First-principles data

crystal	case	theory	remark	result
In-Ga-Zn oxide (amorphous, 3:2:1 metal atomic ratio)	O atom (bonded to 3 In at 2.10 to 2.23 Å), pristine, quenched model 6	HSE06 on r2SCAN geometries	such values missed their lab check; a learned potential made the glass	¹⁷O QCC (C_Q) 5.86 MHz
In-Ga-Zn oxide (amorphous, 2:3:1 metal atomic ratio)	O atom (bonded to 1 In, 1 Ga and 2 Zn at 1.91 to 2.20 Å), pristine, quenched model 3	HSE06 on r2SCAN geometries	such values missed their lab check; a learned potential made the glass	¹⁷O QCC (C_Q) 2.45 MHz
amorphous indium zinc oxide with an atomic In:Zn ratio of 2:1	O atom (bonded to 4 Zn; 3.45 Å from the defect) at an O vacancy with one H 3.7 Å away (charge -1; as H on metal; the missing O was bonded to 1 In and 2 Zn; the metals nearest to the vacant site are Zn at 1.7 Å, In at 1.8 Å, Zn at 1.8 Å, Zn at 3.0 Å and In at 3.4 Å)	LAK on r2SCAN geometries	such values missed their lab check; a learned potential made the glass; it may ionize in a larger cell; metals trap two of the electrons, and in HSE06 such forms are almost never as stable as charge +1	¹⁷O QCC (C_Q) 2.93 MHz
amorphous indium gallium oxide with an atomic In:Ga ratio of 1:5	O atom (bonded to 4 Ga; to 3 Ga without the defect; 3.81 Å from the defect) at an O vacancy holding two H (charge 0; as two H on metals; the missing O was bonded to 3 Ga; nearest metals Ga at 2.0 Å, Ga at 2.1 Å, Ga at 2.5 Å, Ga at 3.4 Å and In at 3.5 Å)	HSE06 on r2SCAN geometries	such values missed their lab check; a learned potential made the glass	¹⁷O QCC (C_Q) 2.97 MHz
amorphous gallium zinc oxide with an atomic Ga:Zn ratio of 2:1	O atom (bonded to 2 Ga and 1 Zn; to 3 Ga and 1 Zn without the defect; 3.59 Å from the defect) at an O vacancy (charge +2; the missing O was bonded to 2 Ga and 1 Zn; nearest metals Zn at 1.7 Å, Ga at 2.2 Å, Ga at 2.6 Å, Ga at 3.1 Å and Zn at 3.1 Å)	r2SCAN	such values missed their lab check; a learned potential made the glass; includes a lasting rearrangement of the glass	¹⁷O QCC (C_Q) 5.19 MHz; asymmetry parameter of the nuclear quadrupole interaction 0.20
amorphous gallium zinc oxide with an atomic Ga:Zn ratio of 1:5	O atom (bonded to 1 Ga and 3 Zn; 2.72 Å from the defect) at interstitial H (charge -1; as H on metal; nearest metals Zn at 1.7 Å, Zn at 2.0 Å, Zn at 2.4 Å, Zn at 2.5 Å and Zn at 2.9 Å)	HSE06 on r2SCAN geometries	such values missed their lab check; a learned potential made the glass; usually not the lowest form at this charge	¹⁷O QCC (C_Q) -1.70 MHz
amorphous In-Ga oxide (In:Ga = 1:1)	O atom (bonded to 1 In and 2 Ga; 3.42 Å from the defect) at an O vacancy (charge 0; the missing O was bonded to 1 In and 2 Ga; nearest metals Ga at 1.5 Å, In at 1.6 Å, Ga at 2.6 Å, Ga at 3.3 Å and In at 3.4 Å)	HSE06 on r2SCAN geometries	such values missed their lab check; a learned potential made the glass	¹⁷O QCC (C_Q) 2.94 MHz
amorphous In-Zn oxide (In:Zn = 1:2)	O atom (bonded to 1 In and 2 Zn; to 1 In and 3 Zn without the defect; 2.16 Å from the defect) at an O vacancy holding one H (charge +1; as H on metal; the missing O was bonded to 1 In and 3 Zn; nearest metals Zn at 1.9 Å, Zn at 1.9 Å, In at 2.4 Å, Zn at 2.8 Å and In at 3.0 Å)	LAK on r2SCAN geometries	such values missed their lab check; a learned potential made the glass; includes a lasting rearrangement of the glass	¹⁷O QCC (C_Q) 3.68 MHz
In-Ga-Zn oxide (amorphous, 1:2:1 metal atomic ratio)	O atom (bonded to 1 In, 1 Ga and 1 Zn; 3.12 Å from the defect) at an O vacancy holding one H (charge -1; as H on metal; the missing O was bonded to 2 In and 1 Ga; nearest metals Zn at 1.6 Å, Ga at 1.7 Å, In at 2.3 Å, In at 2.5 Å and In at 3.7 Å)	HSE06 on r2SCAN geometries	such values missed their lab check; a learned potential made the glass; metals trap two of the electrons, and in HSE06 such forms are almost never as stable as charge +1	¹⁷O QCC (C_Q) 5.61 MHz
In-Ga-Zn oxide (amorphous, 4:2:3 metal atomic ratio)	O atom (bonded to 3 In and 1 Zn; 3.27 Å from the defect) at an O vacancy with one H 3.4 Å away (charge -1; as H on metal; the missing O was bonded to 1 In, 1 Ga and 2 Zn; the metals nearest to the vacant site are In at 1.4 Å, In at 2.1 Å, In at 2.1 Å, Zn at 3.0 Å and Ga at 3.4 Å)	LAK on r2SCAN geometries	such values missed their lab check; a learned potential made the glass; metals trap two of the electrons, and in HSE06 such forms are almost never as stable as charge +1	¹⁷O QCC (C_Q) -2.41 MHz
amorphous indium gallium oxide with an atomic In:Ga ratio of 2:1	O atom (neighbours In at 2.05 Å (which has 5 O), In at 2.09 Å (5 O), In at 2.19 Å (6 O); 2.8 Å from the defect) at interstitial H (charge -1; as H on metal; nearest metals Ga at 1.6 Å, In at 2.3 Å, In at 2.9 Å, In at 3.5 Å and In at 3.6 Å)	LAK on r2SCAN geometries	such values missed their lab check; a learned potential made the glass; usually not the lowest form at this charge; includes a lasting rearrangement of the glass; the sign means little, as η is near 1	¹⁷O QCC (C_Q) -4.81 MHz; asymmetry parameter of the nuclear quadrupole interaction 0.90
amorphous gallium zinc oxide with an atomic Ga:Zn ratio of 5:1	O atom (bonded to 2 Ga and 1 Zn; 2.97 Å from the defect) at an O vacancy (charge 0; the missing O was bonded to 3 Ga; nearest metals Ga at 1.6 Å, Ga at 1.7 Å, Ga at 2.3 Å, Ga at 3.2 Å and Ga at 3.3 Å)	HSE06 on r2SCAN geometries	such values missed their lab check; a learned potential made the glass; includes a lasting rearrangement of the glass	¹⁷O QCC (C_Q) 5.12 MHz
In-Ga-Zn oxide (amorphous, 2:1:3 metal atomic ratio)	O atom (bonded to 2 In and 2 Zn at 1.95 to 2.20 Å), pristine, quenched model 6	r2SCAN	such values missed their lab check; a learned potential made the glass	¹⁷O QCC (C_Q) 1.53 MHz; asymmetry parameter of the nuclear quadrupole interaction 0.56
In-Ga-Zn oxide (amorphous, 1:4:1 metal atomic ratio)	O atom (bonded to 2 Ga and 1 Zn at 1.85 to 1.96 Å), pristine, quenched model 6	HSE06 on r2SCAN geometries	such values missed their lab check; a learned potential made the glass	¹⁷O QCC (C_Q) 4.77 MHz
melt-quenched amorphous InGaZnO4 (quench rate 270 K/ps)	O atom (bonded to 1 In, 1 Ga and 1 Zn; 2.51 Å from the defect) at an O vacancy (charge +2; the missing O was bonded to 1 In, 1 Ga and 1 Zn; nearest metals Zn at 1.9 Å, In at 2.2 Å, Zn at 2.5 Å, Ga at 3.1 Å and Zn at 3.4 Å)	r2SCAN	such values missed their lab check; a learned potential made the glass; includes a lasting rearrangement of the glass	¹⁷O QCC (C_Q) 5.37 MHz; asymmetry parameter of the nuclear quadrupole interaction 0.42
amorphous indium zinc oxide with an atomic In:Zn ratio of 1:5	O atom (bonded to 4 Zn; 3.26 Å from the defect) at an O vacancy holding one H (charge +1; as H on metal; the missing O was bonded to 4 Zn; nearest metals Zn at 1.9 Å, Zn at 1.9 Å, Zn at 2.1 Å, Zn at 2.6 Å and Zn at 3.2 Å)	HSE06 on r2SCAN geometries	such values missed their lab check; a learned potential made the glass; the sign means little, as η is near 1	¹⁷O QCC (C_Q) 2.68 MHz
In-Ga-Zn oxide (amorphous, 1:3:2 metal atomic ratio)	O atom (bonded to 3 Ga at 1.86 to 1.94 Å), pristine, quenched model 6	HSE06 on r2SCAN geometries	such values missed their lab check; a learned potential made the glass	¹⁷O QCC (C_Q) 4.80 MHz
amorphous Ga-Zn oxide (Ga:Zn = 1:2)	O atom (bonded to 4 Zn; 2.93 Å from the defect) at interstitial H (charge -1; as H on metal; nearest metals Zn at 1.6 Å, Zn at 1.6 Å, Ga at 3.0 Å, Zn at 3.5 Å and Zn at 3.6 Å)	HSE06 on r2SCAN geometries	such values missed their lab check; a learned potential made the glass; usually not the lowest form at this charge; includes a lasting rearrangement of the glass	¹⁷O QCC (C_Q) -1.57 MHz
amorphous Ga2O3	O atom (bonded to 3 Ga at 1.86 to 1.93 Å) (the higher in coupling of 2 such), defect-free, quenched sample 6	r2SCAN	such values missed their lab check; a learned potential made the glass	¹⁷O QCC (C_Q) 6.58 MHz; asymmetry parameter of the nuclear quadrupole interaction 0.19
In-Ga-Zn oxide (amorphous, 3:1:1 metal atomic ratio)	O atom (bonded to 1 In, 1 Ga and 1 Zn; 3.85 Å from the defect) at an O vacancy (charge 0; the missing O was bonded to 4 In; nearest metals In at 1.8 Å, In at 1.9 Å, In at 2.3 Å, In at 2.8 Å and Zn at 3.8 Å)	r2SCAN	such values missed their lab check; a learned potential made the glass; the structure isn't a minimum in HSE06; includes a lasting rearrangement of the glass	¹⁷O QCC (C_Q) 5.40 MHz; asymmetry parameter of the nuclear quadrupole interaction 0.55
amorphous indium zinc oxide with an atomic In:Zn ratio of 1:3	O atom (bonded to 1 In and 3 Zn; 3.10 Å from the defect) at two interstitial H from a split H2 (charge 0; as one H on metal and a hydroxyl; the metals nearest to either H are Zn at 1.6 Å, Zn at 1.7 Å, Zn at 2.5 Å, Zn at 2.5 Å and In at 2.7 Å)	r2SCAN	such values missed their lab check; a learned potential made the glass; includes a lasting rearrangement of the glass	¹⁷O QCC (C_Q) -2.51 MHz; asymmetry parameter of the nuclear quadrupole interaction 0.46
amorphous indium zinc oxide with an atomic In:Zn ratio of 5:1	O atom (bonded to 2 In and 1 Zn; to 3 In and 1 Zn without the defect; 3.69 Å from the defect) at interstitial H (charge -1; as a hydroxyl; nearest metals Zn at 2.4 Å, Zn at 2.4 Å, Zn at 2.5 Å, In at 2.5 Å and In at 3.1 Å)	HSE06 on r2SCAN geometries	such values missed their lab check; a learned potential made the glass; metals trap two of the electrons, and in HSE06 such forms are almost never as stable as charge +1; includes a lasting rearrangement of the glass	¹⁷O QCC (C_Q) -5.53 MHz
amorphous indium gallium oxide with an atomic In:Ga ratio of 1:2	O atom (bonded to 3 Ga; 3.08 Å from the defect) at an O vacancy holding one H (charge -1; as H on metal; the missing O was bonded to 3 Ga; nearest metals Ga at 1.9 Å, Ga at 2.1 Å, Ga at 2.4 Å, Ga at 2.7 Å and Ga at 3.4 Å)	r2SCAN	such values missed their lab check; a learned potential made the glass; it may ionize in a larger cell; metals trap two of the electrons, and in HSE06 such forms are almost never as stable as charge +1	¹⁷O QCC (C_Q) 5.01 MHz; asymmetry parameter of the nuclear quadrupole interaction 0.33
amorphous indium gallium oxide with an atomic In:Ga ratio of 3:1	O atom (bonded to 4 In; 3.83 Å from the defect) at interstitial H (charge +1; as a hydroxyl; nearest metals In at 2.5 Å, In at 2.7 Å, In at 2.9 Å, In at 3.0 Å and In at 3.1 Å)	LAK on r2SCAN geometries	such values missed their lab check; a learned potential made the glass	¹⁷O QCC (C_Q) 1.25 MHz